{"compound": "the aqueous conversion of [Ti(C2O4)(OH)3(H2O)]⁻ (distorted octahedral, singlet, ligand bound by 2 carboxyl O) to [TiO(C2O4)(OH)(H2O)]⁻ (square pyramidal, singlet, ligand bound by 2 carboxyl O)", "system": "balanced by liquid water; ligand, in any protonation state: oxalate", "method": "ωB97M-V/SMD//B3LYP-D4 with no outer waters", "remark": "not checked against measurements", "ΔG⦵ at 25 °C [kJ mol⁻¹]": 11.5}
{"compound": "aqueous conversion of [Cu(C2H6O7P2)(H2O)3] (square pyramidal, doublet, ligand bound by 2 phosphoryl O, protonated at alcohol O and phosphoryl O ×2) to [Cu(C2H6O7P2)(H2O)4] (square pyramidal, doublet, ligand bound by 1 phosphoryl O, protonated at alcohol O and phosphoryl O ×2)", "system": "balanced by liquid water; ligand, in any protonation state: 1-hydroxyethane-1,1-diphosphonate", "method": "r²SCAN-D4/SMD//B3LYP-D4 with no outer waters", "remark": "not checked against measurements", "ΔG⦵ at 25 °C [kJ mol⁻¹]": 8.0}
{"compound": "aqueous conversion of [In(C3H3O4)(H2O)5]²⁺ (octahedral, singlet, ligand bound by 1 carboxyl O, protonated at carboxyl O) to [In(C3H3O4)(H2O)4]²⁺ (octahedral, singlet, ligand bound by 2 carboxyl O, protonated at carboxyl O)", "system": "balanced by liquid water; ligand, in any protonation state: malonate", "method": "PBE0-D3(BJ)/SMD//B3LYP-D4 with no outer waters", "remark": "not checked against measurements", "ΔG⦵ at 25 °C [kJ mol⁻¹]": 11.9}
{"compound": "aqueous conversion of [RuO2(OH)(H2O)2]⁺ (trigonal bipyramidal, singlet) to [RuO2(OH)(H2O)2]⁺ (trigonal bipyramidal, triplet)", "method": "LC-ωPBE-D3(BJ)/SMD//B3LYP-D4 with no outer waters", "remark": "not checked against measurements; a closed shell was kept, though an open one is lower", "ΔG⦵ at 25 °C [kJ mol⁻¹]": -14.8}